Cu2HfSe3 [C2/m] was studied in r2SCAN meta-GGA, where its ΔHf equals -0.9 eV/atom. The (001) surface of La7Ta3W4O30 [P-1] was studied in r²SCAN+rVV10, where its electron affinity Eea calculated with a semilocal XC functional equals 3.32 eV and its depth of the valence band maximum below the vacuum level in semilocal DFT equals 7.18 eV. Within r2SCAN meta-GGA, the (100) facet of Co3Be5 [Cmmm] (spin polarisation off) is found to have a specific surface energy of 3.0 J m-2. Within r2SCAN meta-GGA, Pd5Cd2Tl [I4/mmm] is found to have a mass per unit volume of 11.93 g/cc, a ΔE vs. competing phases of 6 meV per atom, a cohesive energy of 3.44 eV/atom and a Fermi-level density of states of 0.30 per eV per atom. AgAlTeSe [I212121] was studied in an optimally tuned hybrid (PBE-based, with a spin-orbit correction), where its calculated band gap indirectness (E_dir − Eg) from the optimally tuned hybrid equals 0.00 eV. Within r²SCAN+rVV10, ZrTi2Ge [Cmcm] is found to have a ΔHf of -0.6 eV/atom. Fe5Sn [Cmmm] was studied in r2SCAN meta-GGA, where its average volume per atom equals 13 Å^3/atom. Within HSE06 hybrid DFT, Ta3SeI7 [P63mc] is found to have a calculated minimum direct band gap of 1.25 eV and a calculated band gap with SOC of 1.20 eV. ZrNbSe4 [P2/m] was studied in r²SCAN+rVV10, where its ΔHf equals -1.2 eV/atom. TaAl [Cmmm] was studied in r2SCAN meta-GGA, where its bulk modulus equals 167 GPa. TiPtZn2 [F-43m] was studied in r2SCAN meta-GGA, where its shear modulus G equals 33 GPa and its Young modulus equals 93 GPa. Within r2SCAN meta-GGA, MnRhSi [Pnma] is found to have a shear modulus G of 77 GPa and a Young modulus of 198 GPa. The (11-20) facet of Ca3UO6 (tricalcium uranate) [R-3] (a different cut) was studied in r2SCAN meta-GGA, where its specific surface energy equals 1.1 J m-2. Ca2Hf7O16 [R-3] was studied in a search for hops corrected in HSE06 (with a learned potential, which alone relaxed some or all structures), where its O vacancy migration barrier for 3D diffusion (HSE06) equals 2.06 eV. Within r²SCAN+rVV10, Ga2S3 (gallium(III) sulfide) [R-3m] is found to have a ΔHf of -0.7 eV/atom. Experiment gives Ga2S3 (Cc) a formation enthalpy of -516.3 kJ/mol (298 K). Within r2SCAN meta-GGA, Hf3Co2Si3 [Cmcm] is found to have a bulk modulus of 178 GPa. Within HSE06 hybrid DFT, AlPO4 (aluminium phosphate) [I-4] is found to have a calculated band gap Eg of 7.8 eV. In the lab, AlPO4 (phase not stated) shows an optical gap of 8.1 eV. Within r²SCAN+rVV10, the (10-11) surface of SnTe5 [P-3m1] is found to have an E_vac − EF of 4.9 eV. Within r²SCAN+rVV10, a neutral Sc vacancy (V_Sc) in NiAs-type scandium monotelluride is found to have a net moment change per monovacancy (ΔM_vac) of 0.00 Bohr magnetons. Within r²SCAN+rVV10, La5Pb2Sb [Pbam] (spin polarisation off) is found to have an average volume per atom of 35 Å^3/atom. The (11-20) surface of CsUBr6 [R-3] was studied in the study of adsorption in HSE06+D4 (starting from r²SCAN+rVV10's structures), where its CO adsorption energy (HSE06+D4) equals -0.18 eV. Fe21O23 [P1] was studied in r²SCAN+U, where its shear modulus G equals 65 GPa and its Young modulus equals 173 GPa. Within r²SCAN+rVV10, MgNbO4 [P-1] is found to have a total magnetic moment per atom of 0.0 μ_B/atom. Er4OsBr4 [C2/c] was studied in r2SCAN meta-GGA (remark: 4f levels left out), where its calculated band gap Eg equals 1.0 eV.